DFT results

β-Si3N4(0001) with 6.0 NH2 and 6.0 NH per nm², C atom (in C4H12NSi; bonded to 3 H and C; one of 2 alike) of the adsorbed product of the step N-H* + SiH2(NEt2)2 → N-SiH2(NEt2)* + HNEt2, coverage 0.67 per nm²
functional: r2SCAN on r2SCAN+rVV10 geometries
remark: the product may have lower forms
ground-state QTAIM charge of C: 0.00 e
Bader charge of C with the core hole (hole charge included): -1.11 e
gain in QTAIM electron population of the adsorbate due to the core hole (exaggerates the charge transfer): 0.07